We ran BEEF-vdW on rev-vdW-DF2 geometries on an ordered monolayer of the phosphonic acid C18H39O3P (R-PO(OH)2 → RPO3H* + H*, R = octadecyl, H* on a surface anion) on bare α-Al2O3(0001) (remark: not checked against measurements; a small difference, which magnifies errors; at one density or more, protons moved, so the layer isn't quite the equation's product; at one density or more, includes a rearrangement of the surface) and found that its grafting energy per additional molecule between grafting densities of 2.56 and 3.41 nm⁻² (negative = favourable) is -2.5 eV and its grafting energy per additional molecule between grafting densities of 3.41 and 5.11 nm⁻² (negative = favourable) is -2.2 eV.

When an inhibitor layer of aniline (bound by aniline → C6H6N* + ½ H2) on bare W(110) (1.48 nm² cell) is calculated with optB88-vdW//r2SCAN+rVV10 (remark: r2SCAN+rVV10 missed its lab check on layers' densities and losses; the full layer's count is a toss-up), the ΔE per molecule added, θ = 1.3 → 2 nm⁻² is -2.03 eV and the ΔE per molecule added, θ = 2 → 2.7 nm⁻² is -1.05 eV.

When an ordered monolayer of the sulfonic acid C18H38O3S (R-SO3H → RSO3* + ½ H2, R = octadecyl) on bare Cu(111) surface is calculated with BEEF-vdW on rev-vdW-DF2 geometries (remark: not checked against measurements; a small difference, which magnifies errors), the grafting energy per additional molecule between grafting densities of 3.64 and 4.55 nm⁻² (negative = favourable) is -2.4 eV and the grafting energy per additional molecule between grafting densities of 4.55 and 5.21 nm⁻² (negative = favourable) is 0.5 eV.

We ran RPBE//r2SCAN+rVV10 on an inhibitor layer of C6H6 (bound by C6H6 → C6H5* + ½ H2) on bare Mo(110) (1.54 nm² cell) (remark: r2SCAN+rVV10 missed its lab check on layers' densities and losses) and found that its ΔE per molecule added, θ = 0 → 0.7 nm⁻² is -0.30 eV, its ΔE per molecule added, θ = 0.7 → 1.3 nm⁻² is -0.06 eV, its ΔE per molecule added, θ = 1.3 → 2 nm⁻² is 0.03 eV, its ΔE per molecule added, θ = 2 → 2.6 nm⁻² is 0.48 eV and its ΔE per molecule added, θ = 2.6 → 3.3 nm⁻² is 2.04 eV.

We ran rev-vdW-DF2//r2SCAN+rVV10 on an inhibitor layer of acetylacetone (enol) (bound by Hacac → C5H7O2* + ½ H2) on clean Ru(0001) surface (1.57 nm² periodic slab model) (remark: r2SCAN+rVV10 missed its lab check on layers' densities and losses) and found that its ΔE per molecule added, θ = 0 → 0.6 nm⁻² is -1.91 eV, its ΔE per molecule added, θ = 0.6 → 1.3 nm⁻² is -1.87 eV, its ΔE per molecule added, θ = 1.3 → 1.9 nm⁻² is -1.69 eV, its ΔE per molecule added, θ = 1.9 → 2.5 nm⁻² is -0.70 eV and its ΔE per molecule added, θ = 2.5 → 3.2 nm⁻² is -0.04 eV.

When an ordered monolayer of the thiol C12H10S (R-SH → RS* + H*, R = biphenyl-4-yl, H* on a surface anion) on (001) face of bare monoclinic HfO₂ is calculated with rev-vdW-DF2 (remark: not checked against measurements; a small difference, which magnifies errors; at one density or more, includes a rearrangement of the surface), the grafting energy per additional molecule between grafting densities of 2.53 and 3.79 nm⁻² (negative = favourable) is -1.7 eV.

We ran rev-vdW-DF2//r2SCAN+rVV10 on an inhibitor layer of imidazole (bound by imidazole → imidazole*) on amorphous SiO₂ with 4.1×10¹⁴ OH/cm² (1.45 nm² periodic slab model) (remark: r2SCAN+rVV10 missed its lab check on layers' densities and losses; one patch of a glass that a learned potential made; the slab has a lower form; this layer may not form) and found that its ΔE per molecule added, θ = 0 → 0.7 nm⁻² is -1.28 eV, its ΔE per molecule added, θ = 0.7 → 1.4 nm⁻² is -0.91 eV, its ΔE per molecule added, θ = 1.4 → 2.1 nm⁻² is -0.91 eV, its ΔE per molecule added, θ = 2.1 → 2.8 nm⁻² is -1.02 eV, its ΔE per molecule added, θ = 2.8 → 3.4 nm⁻² is -0.93 eV and its ΔE per molecule added, θ = 3.4 → 4.1 nm⁻² is -0.81 eV.

We ran RPBE//r2SCAN+rVV10 on an inhibitor layer of dichlorodimethylsilane (bound by SiMe2Cl2 → SiC2H6Cl* + Cl*) on pristine (100) surface of TiN (1.78 nm² periodic slab model) (remark: r2SCAN+rVV10 missed its lab check on layers' densities and losses; its electronic state is in doubt) and found that its ΔE per molecule added, θ = 0 → 0.6 nm⁻² is -0.01 eV, its ΔE per molecule added, θ = 0.6 → 1.1 nm⁻² is 0.17 eV, its ΔE per molecule added, θ = 1.1 → 1.7 nm⁻² is 0.35 eV and its ΔE per molecule added, θ = 1.7 → 2.2 nm⁻² is 2.09 eV.